With r²SCAN+D3(BJ), we obtain for the As_Sc defect in wolframite-type scandium orthoniobate (on 1 of 4 sublattice sites) an energy of substitution of 7.91 eV.